Calculated properties

MgTl2ZnF6 (space group P4/mmm), In substituting for Tl, 25% In by WC → calculated widest gap near the Fermi level 2.730 eV, calculated gap between filled and empty levels 2.730 eV
CaZn2Sb2 (space group Amm2) by GGA-PBEsol → formation energy -0.38 eV per atom
(11-20) Co3Ni surface (space group R-3m), 3.7 Å film by HSE → work function 4.05 eV
dugganite-type Pb3Mn3P2TeO14, Si_{P} defect, 1 in 4 by GGA-PBEsol (remark: not the ground state) → net spin moment of the cell 29 μB, largest spin moment on one atom 4.078 μB
SrYPb6 (space group Fm-3m) by optB88-vdW → density of states within about 0.4 eV of the Fermi level 0.516 states/eV per atom, shear modulus (Hill average) 13.49 GPa, Young's modulus (Hill average) 36.55 GPa, highest zone-centre vibration of the computed cell 130.1 cm⁻¹, Poisson's ratio (Hill average) 0.355, longitudinal speed of sound in a polycrystal 2.502 km/s
HfTiW2As4 (space group Cm) by r²SCAN → density of states within about 0.4 eV of the Fermi level 0.390 states/eV per atom, energy of mixing from TiWAs2 and HfWAs2 in the Pmc21 structure 8.233 meV/atom
(110) ZrAlMoN3 surface (space group I4mm), 8.6 Å film by r²SCAN (remark: doubtful) → density of states within about 0.2 eV of the Fermi level 0.303 states/eV per atom
La3MnInS7 (space group P63) by HSE (remark: not the ground state) → volume 23.9 Å³ per atom
chalcopyrite CuBSe2, Cl_{Se} defect, 1 in 16 by GGA-PBEsol → calculated gap between filled and empty levels 0.000 eV
HfZr3Se6Te2 (space group P3m1), Te_{i}^× defect, 36-atom cell, from the pure elements by r²SCAN (remark: doubtful: it includes the strain energy of another functional's geometry) → formation energy 2.65 eV
Cd6SSe2Te3 (space group P-4m2), Cd_{Te}^× defect (site 1 of 2), 24-atom cell by N12-SX (remark: doubtful: the moment doesn't fit the electron count, so bands are partly filled on this k-mesh) → calculated widest gap near the Fermi level 0.405 eV, calculated gap between filled and empty levels 0.000 eV, net spin moment of the cell 1.001 μB, largest spin moment on one atom 0.071 μB
NbN (space group I41md), (110) surface, 6.1 Å film by DFT-LDA → electron affinity 3.17 eV
Ti4PdAu (space group P4/mmm) by GGA-PBEsol → volume 16.1 Å³ per atom
(001) Ni2SnSb surface (space group Pmmn), 13.5 Å film by HISS+SOC → calculated band gap 0.00 eV
Hf2ZrCo4Si4 (space group Immm) by MACE-MPA-0 (machine-learned potential) → transverse speed of sound in a polycrystal 3.627 km/s, elastic Debye temperature 496.9 K
ordered Al0.5Ga0.5 (space group Amm2), Cd_{Al} defect (next to 8 Al and 2 Ga), 1 in 15 by PET-OMAD-S (machine-learned potential) → substitution energy 0.25 eV